RPBE//rev-vdW-DF2 predicts that CH$_3$CH$_2$CH$_2$CH on Rh(211) (remark: the same calculation in rev-vdW-DF2 missed its lab check) has a formation energy (reference species: CH$_4$(g), H$_2$(g)) of 3.31 eV.
RPBE//rev-vdW-DF2 predicts that Si(CH3)(N(C(CH3)(NCH3))(CH3)) adsorbed on Ru(0001) (remark: the same calculation in rev-vdW-DF2 missed its lab check) has a formation energy with CH$_4$(g), NH$_3$(g), SiH$_4$(g) and H$_2$(g) as reference species of 4.41 eV.